DFT results

indium monophosphide, magnesium replacing indium neighboring phosphorus on the indium site, charge -1, atom: P with 3 In at 2.52 to 2.53 Å, 2.3 Å from the defect by PBEsol ΔSCF on r2SCAN geometries (remark: such values missed their lab check, which had only other elements; one k-point can split like atoms by about 0.3 eV) => core-level P 2p binding-energy shift (relative to the perfect crystal) -0.76 eV